First-principles data

[hybrid DFT (HSE06)] Y2Hf2O7 (yttrium hafnate) in C2/m, monoclinic, neutral v_Hf center, cell size N_atoms = 33: computed occupied-unoccupied gap = 0.428 eV, total spin moment per cell = 4 μB, highest spin magnetic moment among all atomic sites = 0.800 μB
[DFT-PBE] half-Heusler ScAuSn in F-43m, (110) surface, 6.9 Å film: mean nearest-neighbour distance = 2.799 angstrom, height difference between the highest and lowest nuclei in the film = 5.151 angstrom, minimum distance between any two atoms = 2.728 angstrom
[LAK] TaNbCN in R3m, Sb substituting for Nb, 1 in 7 (remark: doubtful: it includes the strain energy of another functional's geometry): substitution energy E_sub = 5.84 eV
[PBE+D3] Li3Au in Fm-3m, neutral Li vacancy (next to 4 Au and 4 Li), 32-atom cell: D(E) averaged from about 0.4 eV below to about 0.4 eV above EF = 0.317 states/eV per atom
[DFT-PBE] ordered In0.375Ga0.125Al0.5P0.75As0.25 in Cm, monoclinic: effective mass of electrons = 0.15 m0
[PET-OMat-S+D3(BJ) (machine-learned potential)] Cd6 S1 Se5 in Cm, monoclinic, neutral v_Cd center (site 5 of 6), 24-site supercell, all Δμ = 0 relative to the elemental phases: defect formation enthalpy ΔHf = 3.45 eV
[PET-OMAD-S+D3(BJ) (machine-learned potential)] Bi2 S6 Sb1 Y1 in Cm, monoclinic: GH = 23.01 GPa, Young's modulus (Voigt–Reuss–Hill average) = 58.64 GPa, Poisson's ratio from the Hill-averaged bulk and shear moduli = 0.274
[DFT (r2SCAN)] Ca2Si3C in R32, neutral Ca vacancy (next to 2 C, 6 Ca and 12 Si), 24-atom cell: D(E) averaged from about 0.4 eV below to about 0.4 eV above EF = 0.253 states/eV per atom
[DFT-PBE] LaCuOS (lanthanum copper oxysulfide) in Cmme, orthorhombic, Mg_Cu center, doped with 25% magnesium and biaxially strained by +0.5% in the (110) plane: unit-cell edge length a = 5.774 angstrom, cell length b = 5.678 angstrom, unit-cell parameter c = 8.598 angstrom, avg. dopant–NN distance (4 neighbors) = 2.456 angstrom, change in average atomic volume = 2.587 %
[HSE06@PBE] MgZnSSe in P3m1: computed band gap = 2.60 eV
[DFT-PBEsol] TiNb2N3 in Cmcm, (010) surface, 7.6 Å film: E_surf = 2.41 J/m2
[DFT-PBEsol] ordered Al0.25In0.75P0.5As0.25Sb0.25 in Pm, monoclinic: E_form = -0.17 eV atom⁻¹